First-principles data

crystal	symmetry	case	method	remark	top optical phonon [cm-1]
PbHg₄SeTe₄	No. 160	-	r²SCAN	without LO-TO splitting	140
KIrTe₂	No. 194	-	vdW-DF3-opt2	without LO-TO splitting	178
Al₇N₃Sb₄	No. 146	-	PET-OMat-S (machine-learned potential)	without LO-TO splitting	550
CdZn₃O₄	No. 160	-	Hartree-Fock	without LO-TO splitting	638
Sr2ScO3Cl	P4/nmm	+3% uniaxial strain along [110]	PBEsol	without LO-TO splitting	656
Rh₂ZnAl	No. 225	+2% uniaxial strain along [001]	HSE06	without LO-TO splitting	298
Sc₃ZnAl₂	No. 123	-1.5% biaxial strain in the (110) plane	r²SCAN	without LO-TO splitting	303
CdZn₄S₃Te₂	No. 160	-1.5% biaxial strain in the (11-20) plane	HSE06	without LO-TO splitting	338
K₃AuSeS	No. 161	-	r2SCAN+D3(BJ)	without LO-TO splitting	343
Fe₂Ni₃Au	No. 123	-	r²SCAN	doubtful: it relaxed to a cell whose proportions differ from the given one's by over 8%; without LO-TO splitting	269
Mo3S2SeTe3	Cm	at 6 GPa	r2SCAN+D3(BJ)	without LO-TO splitting	421
TaV₂Mo₅	No. 139	-	PET-OMat-S (machine-learned potential)	without LO-TO splitting	270